DFT results

An O atom (neighbours Zn at 1.93 Å (which has 4 O), Ga at 1.95 Å (4 O), Zn at 2.07 Å (4 O), Zn at 2.16 Å (4 O)) in amorphous GaZnO_x (Ga/Zn = 1/1) (defect-free, quenched sample 8, 1 eV broadening, energy scale calibrated to ZnO's measured peak) was studied in LAK with a full core hole on r2SCAN geometries (remark: not checked against measurements; a learned potential made the glass), where its peak cross-section of the O K-edge absorption (the only peak) equals 1.39 Mb.
An O atom (neighbours Ga at 1.89 Å (which has 4 O), Ga at 1.89 Å (4 O), In at 2.27 Å (5 O), Zn at 2.43 Å (5 O)) in amorphous In-Ga-Zn oxide (In:Ga:Zn = 1:4:1) (defect-free, quenched sample 2, 1 eV broadening, energy scale calibrated to ZnO's measured peak) was studied in r2SCAN with a full core hole (remark: not checked against measurements; a learned potential made the glass), where its peak cross-section of the O K-edge absorption (the only peak) equals 1.43 Mb.
An O atom (neighbours Zn at 1.91 Å (which has 4 O), Zn at 1.96 Å (3 O), Zn at 2.03 Å (4 O), In at 2.16 Å (5 O); 2.51 Å from the defect) at an O vacancy (charge 0; the missing O was bonded to 1 In and 3 Zn; nearest metals Zn at 1.7 Å, Zn at 1.7 Å, Zn at 1.7 Å, In at 2.5 Å and In at 3.4 Å) in amorphous In-Zn oxide (In:Zn = 1:5) (1 eV broadening, energy scale calibrated to ZnO's measured peak) was studied in r2SCAN with half a core hole (remark: not checked against measurements; a learned potential made the glass), where its peak cross-section of the O K-edge absorption (1st of 2 peaks) equals 0.90 Mb and its peak cross-section of the O K-edge absorption (2nd of 2 peaks) equals 1.29 Mb.
Within r2SCAN with half a core hole, an O atom (neighbours Ga at 1.85 Å (which has 4 O), In at 2.06 Å (5 O), In at 2.26 Å (5 O); 3.21 Å from the defect) at an O vacancy (charge 0; the missing O was bonded to 3 In and 1 Zn; nearest metals Zn at 1.7 Å, In at 1.8 Å, In at 2.6 Å, In at 3.1 Å and In at 3.3 Å) in amorphous InGaZnO4 (cooled at 3 K/ps) (1 eV broadening, energy scale calibrated to ZnO's measured peak) (remark: not checked against measurements; a learned potential made the glass) is found to have a peak cross-section of the O K-edge absorption (the only peak) of 1.38 Mb.
Within r2SCAN with a full core hole, an O atom (neighbours Ga at 1.83 Å (which has 5 O), Ga at 1.84 Å (4 O), Zn at 2.11 Å (5 O)) in amorphous GaZnO_x (Ga/Zn = 5/1) (defect-free, quenched sample 3, 1 eV broadening, energy scale calibrated to ZnO's measured peak) (remark: not checked against measurements; a learned potential made the glass) is found to have a peak cross-section of the O K-edge absorption (the only peak) of 1.15 Mb.
An O atom (neighbours Ga at 1.88 Å (which has 4 O), In at 2.18 Å (5 O), In at 2.25 Å (4 O), In at 2.34 Å (5 O); 2.6 Å from the defect) at an O vacancy (charge 0; the missing O was bonded to 3 In; nearest metals In at 1.9 Å, In at 2.0 Å, In at 2.6 Å, Ga at 2.7 Å and Ga at 3.2 Å) in amorphous In-Ga-Zn oxide (In:Ga:Zn = 2:1:3) (1 eV broadening, energy scale calibrated to ZnO's measured peak) was studied in r2SCAN with a full core hole (remark: not checked against measurements; a learned potential made the glass), where its peak cross-section of the O K-edge absorption (1st of 4 peaks) equals 0.90 Mb, its peak cross-section of the O K-edge absorption (2nd of 4 peaks) equals 0.84 Mb, its peak cross-section of the O K-edge absorption (3rd of 4 peaks) equals 0.64 Mb and its peak cross-section of the O K-edge absorption (4th of 4 peaks) equals 0.39 Mb.
Within LAK with a full core hole on r2SCAN geometries, an O atom (of a hydroxyl; neighbours Ga at 1.90 Å (which has 4 O), Zn at 2.07 Å (5 O); H at 0.978 Å; 0.98 Å from the defect) at interstitial H (charge +1; as a hydroxyl; nearest metals Ga at 2.4 Å, Zn at 2.6 Å, Zn at 2.8 Å, Ga at 2.8 Å and In at 3.0 Å) in amorphous In-Ga-Zn oxide (In:Ga:Zn = 1:1:2) (1 eV broadening, energy scale calibrated to ZnO's measured peak) (remark: not checked against measurements; a learned potential made the glass) is found to have a peak cross-section of the O K-edge absorption (the only peak) of 1.84 Mb.
An O atom (neighbours Ga at 1.86 Å (which has 4 O), Ga at 1.86 Å (4 O), In at 2.13 Å (5 O)) in amorphous InGaO_x (In/Ga = 1/5) (defect-free, quenched sample 3, 1 eV broadening, energy scale calibrated to ZnO's measured peak) was studied in r2SCAN with half a core hole (remark: not checked against measurements; a learned potential made the glass), where its peak cross-section of the O K-edge absorption (1st of 2 peaks) equals 1.38 Mb and its peak cross-section of the O K-edge absorption (2nd of 2 peaks) equals 0.79 Mb.